Task: estimate the r²SCAN+rVV10 result for SbBrCl2 in Pnma.
Answer: net magnetic moment 0.0 μB per atom

Q: What does HSE06 give for Ca1 Te6 Th1 Y2 in No. 26?
A: The calculated band gap is 0.8 eV.

Q: What does r²SCAN give for Fe2 Ir1 O8 Tc1 in No. 44?
A: The density is 7.04 g/cm³, the cohesive energy is 5.19 eV/atom and the states at Fermi level is 0.198 per eV per atom.

Task: estimate the PBE result for BaBe2Si2 in I4/mmm.
Answer: density 3.98 g/cm³, energy above competing phases 116 meV/atom, cohesive energy 3.80 eV/atom and states at Fermi level 0.19 per eV per atom

Task: estimate the HSE06 result for Ag1 C2 Cu1 N2 in No. 166.
Answer: calculated least direct gap 4.23 eV

Task: estimate the r²SCAN+U result for Fe1 Mn1 O6 Y2 in No. 14.
Answer: volume 11 Å³ per atom

Q: What does r²SCAN give for Cu1 K1 S1 in No. 129?
A: The formation energy is -0.7 eV per atom.

Q: What does r²SCAN give for SrCuSi2O6 in I4/m?
A: The density is 3.78 g/cm³, the energy above competing phases is 31 meV/atom and the cohesive energy is 5.87 eV/atom.

Task: estimate the r²SCAN result for Gd4 N2 O2 Se1 in No. 166.
Answer: formation energy -2.6 eV per atom

Task: estimate the HSE06 result for Cu2CoI4 in I-42m.
Answer: largest atomic moment 2.60 μB and magnetisation 0.00 T

Task: estimate the r²SCAN result for I3 Rb1 Sb2 Sr4 in No. 166.
Answer: net magnetic moment 0.0 μB per atom

Task: estimate the r²SCAN+rVV10 result for O2 Sc2 Se1 in No. 194.
Answer: volume 14 Å³ per atom

Measurements on Cu3SbSe4 (I-42m) find a band gap of 0.31 eV (300 K, reported gaps scatter widely, probably defects, absorption) and a density of 6 g/cm³ (298 K, pycnometric).
Task: estimate the HSE06 result for permingeatite (Cu3SbSe4).
Answer: calculated least direct gap 0.28 eV, density 5.68 g/cm³ and energy above competing phases -31 meV/atom

Task: estimate the r²SCAN result for SrMn2N2 in I4/mmm.
Answer: calculated least direct gap 0.70 eV

Task: estimate the r²SCAN result for Cd1 Cu1 Na1 Se2 in No. 156.
Answer: calculated least direct gap 0.24 eV

Q: What does r²SCAN+U give for Rb2MnF5 in Cmc21 (remark: the magnetic order is undecided)?
A: The net magnetic moment is 0.5 μB per atom.